Sn2SiGeTe6 (P31m); DFT-LDA (remark: doubtful: it includes the strain energy of another functional's geometry); formation energy referenced to the P-31m phases of SnSiTe3 and SnGeTe3 1.143 meV atom⁻¹